{"formula": "UIr2B2C", "sg": "#139", "case": "wavelength: 633, thickness: 10", "xc": "r2SCAN", "minimum plasma energy over polarizations [eV]": 3.64, "reflectivity R(λ = 633 nm) [%]": 49, "plasmonic quality factor −ε1/ε2 at 633 nm": 0.00, "L*": 76, "colour coordinate a*": 0.00, "color coordinate b*": -4}
{"formula": "C54 NbSi2", "sg": "#70", "case": "wavelength: 1550, thickness: 10", "xc": "PBEsol", "minimum plasma energy over polarizations [eV]": 3.55, "reflectivity R(λ = 1550 nm) [%]": 44, "plasmonic quality factor −ε1/ε2 at 1550 nm": 0.00, "L*": 78, "colour coordinate a*": -1, "color coordinate b*": 2}
{"formula": "Ru2Al3", "sg": "#139", "xc": "r2SCAN", "minimum plasma energy over polarizations [eV]": 3.05, "planar-surface αs [%]": 53, "plasmonic quality factor −ε1/ε2 at 800 nm": 0.00, "reflectivity R(λ = 800 nm) [%]": 34, "visible light transmittance of a film 10 nm thick [%]": 32}
{"formula": "Li3AsI", "sg": "P63/mmc", "xc": "r2SCAN+rVV10", "minimum plasma energy over polarizations [eV]": 0.24, "planar-surface αs [%]": 68, "plasmonic quality factor −ε1/ε2 at 633 nm": 0.00, "reflectivity R(λ = 633 nm) [%]": 36}
{"formula": "Li12Cu5Cl9", "sg": "#38", "case": "wavelength: 729, thickness: 10", "xc": "r2SCAN", "minimum plasma energy over polarizations [eV]": 0.00, "ωp,mid/ωp,max (principal values)": 0.98, "transparency bandwidth above the lowest plasmon energy [eV]": 0.00, "reflectivity R(λ = 729 nm) [%]": 40, "plasmonic quality factor −ε1/ε2 at 729 nm": 0.00, "L*": 64}
{"formula": "Mg5CuSn3", "sg": "#156", "xc": "r2SCAN", "minimum plasma energy over polarizations [eV]": 3.17, "planar-surface αs [%]": 54, "plasmonic quality factor −ε1/ε2 at 300 nm": 0.99, "reflectivity R(λ = 300 nm) [%]": 66, "visible light transmittance of a film 10 nm thick [%]": 25, "difference in reflectivity between polarization directions at a wavelength of 300 nm [points]": 3}
{"formula": "RbMo3S3", "sg": "#176", "xc": "r2SCAN", "minimum plasma energy over polarizations [eV]": 0.02, "planar-surface αs [%]": 66, "plasmonic quality factor −ε1/ε2 at 633 nm": 0.00, "reflectivity R(λ = 633 nm) [%]": 33, "visible light transmittance of a film 10 nm thick [%]": 49, "difference in reflectivity between polarization directions at a wavelength of 633 nm [points]": 8}
{"formula": "rock-salt HfN", "sg": "#225", "xc": "r2SCAN", "minimum plasma energy over polarizations [eV]": 9.33, "planar-surface αs [%]": 8, "plasmonic quality factor −ε1/ε2 at 633 nm": 10.89, "reflectivity R(λ = 633 nm) [%]": 96, "visible light transmittance of a film 10 nm thick [%]": 59}
{"formula": "Zr3BeC3", "sg": "#160", "case": "wavelength: 633, thickness: 10", "xc": "PBE", "minimum plasma energy over polarizations [eV]": 3.27, "reflectivity R(λ = 633 nm) [%]": 48, "plasmonic quality factor −ε1/ε2 at 633 nm": 0.00, "L*": 72, "colour coordinate a*": 5, "color coordinate b*": 2}
{"formula": "cubic NaWO3", "xc": "r2SCAN", "minimum plasma energy over polarizations [eV]": 5.40, "planar-surface αs [%]": 22, "visible light transmittance of a film 200 nm thick [%]": 3}
{"formula": "Dy2Sc3S6", "sg": "#15", "xc": "r2SCAN", "minimum plasma energy over polarizations [eV]": 3.79, "planar-surface αs [%]": 53, "visible light transmittance of a film 200 nm thick [%]": 8, "ωp,mid/ωp,max (principal values)": 0.90}
{"formula": "LiCdGa", "sg": "Pnma", "case": "wavelength: 350, thickness: 10", "xc": "PBEsol", "minimum plasma energy over polarizations [eV]": 2.52, "ωp,mid/ωp,max (principal values)": 0.87, "reflectivity R(λ = 350 nm) [%]": 79, "plasmonic quality factor −ε1/ε2 at 350 nm": 1.89, "L*": 89, "colour coordinate a*": 0.00}
{"formula": "MgSn", "sg": "#123", "case": "wavelength: 532, thickness: 10", "xc": "PBEsol", "minimum plasma energy over polarizations [eV]": 8.08, "reflectivity R(λ = 532 nm) [%]": 78, "plasmonic quality factor −ε1/ε2 at 532 nm": 1.42, "L*": 90, "colour coordinate a*": -2, "color coordinate b*": 5}
{"formula": "Ti2B3", "sg": "#63", "case": "wavelength: 450, thickness: 10", "xc": "PBEsol", "minimum plasma energy over polarizations [eV]": 3.48, "reflectivity R(λ = 450 nm) [%]": 51, "plasmonic quality factor −ε1/ε2 at 450 nm": 0.00, "L*": 77, "colour coordinate a*": -2, "color coordinate b*": 1}
{"formula": "Ca2N", "sg": "#166", "xc": "r2SCAN+rVV10", "minimum plasma energy over polarizations [eV]": 0.90, "planar-surface αs [%]": 67, "plasmonic quality factor −ε1/ε2 at 1550 nm": 4.44, "reflectivity R(λ = 1550 nm) [%]": 66, "visible light transmittance of a film 10 nm thick [%]": 68, "difference in reflectivity between polarization directions at a wavelength of 1550 nm [points]": 76}
{"formula": "LaAgBi2", "sg": "#129", "case": "wavelength: 633, thickness: 10", "xc": "r2SCAN", "minimum plasma energy over polarizations [eV]": 1.53, "reflectivity R(λ = 633 nm) [%]": 49, "plasmonic quality factor −ε1/ε2 at 633 nm": 0.00, "L*": 77, "colour coordinate a*": 0.00, "color coordinate b*": -1}
{"formula": "Ti3O4", "sg": "#139", "case": "wavelength: 633, thickness: 10", "xc": "r2SCAN", "minimum plasma energy over polarizations [eV]": 2.28, "transparency bandwidth above the lowest plasmon energy [eV]": 1.44, "reflectivity R(λ = 633 nm) [%]": 88, "plasmonic quality factor −ε1/ε2 at 633 nm": 2.60, "L*": 94, "colour coordinate a*": -1}
{"formula": "SrNb2O5", "sg": "#141", "case": "wavelength: 633, thickness: 10", "xc": "PBEsol", "minimum plasma energy over polarizations [eV]": 1.77, "ωp,mid/ωp,max (principal values)": 1, "transparency bandwidth above the lowest plasmon energy [eV]": 1.42, "reflectivity R(λ = 633 nm) [%]": 57, "plasmonic quality factor −ε1/ε2 at 633 nm": 0.17, "L*": 54}
{"formula": "Dy5S6", "sg": "#12", "xc": "r2SCAN", "minimum plasma energy over polarizations [eV]": 4.05, "planar-surface αs [%]": 46, "visible light transmittance of a film 200 nm thick [%]": 7, "ωp,mid/ωp,max (principal values)": 0.88}
{"formula": "Li12Zn3Al3Sn2", "sg": "#44", "case": "wavelength: 800, thickness: 10", "xc": "PBEsol", "minimum plasma energy over polarizations [eV]": 3.34, "ωp,mid/ωp,max (principal values)": 0.99, "transparency bandwidth above the lowest plasmon energy [eV]": 0.00, "reflectivity R(λ = 800 nm) [%]": 79, "plasmonic quality factor −ε1/ε2 at 800 nm": 2.22, "L*": 67}
{"formula": "CaZr2CF4", "sg": "#164", "xc": "r2SCAN+rVV10", "minimum plasma energy over polarizations [eV]": 0.02, "planar-surface αs [%]": 49, "plasmonic quality factor −ε1/ε2 at 1550 nm": 2.23, "reflectivity R(λ = 1550 nm) [%]": 66, "difference in reflectivity between polarization directions at a wavelength of 1550 nm [points]": 71}
{"formula": "LiHfSe2", "sg": "#164", "xc": "r2SCAN+rVV10", "minimum plasma energy over polarizations [eV]": 1.86, "planar-surface αs [%]": 59, "plasmonic quality factor −ε1/ε2 at 633 nm": 0.00, "reflectivity R(λ = 633 nm) [%]": 12, "luminous transmittance T_lum at a film thickness of 10 nm [%]": 73}
{"formula": "Lu2YS4", "sg": "#65", "xc": "r2SCAN", "minimum plasma energy over polarizations [eV]": 3.49, "planar-surface αs [%]": 61, "plasmonic quality factor −ε1/ε2 at 633 nm": 0.00, "reflectivity R(λ = 633 nm) [%]": 7, "visible light transmittance of a film 10 nm thick [%]": 90, "difference in reflectivity between polarization directions at a wavelength of 633 nm [points]": 9}
{"formula": "K4HCl2", "sg": "#166", "xc": "r2SCAN", "minimum plasma energy over polarizations [eV]": 0.01, "planar-surface αs [%]": 71, "plasmonic quality factor −ε1/ε2 at 633 nm": 0.00, "reflectivity R(λ = 633 nm) [%]": 7, "difference in reflectivity between polarization directions at a wavelength of 633 nm [points]": 21}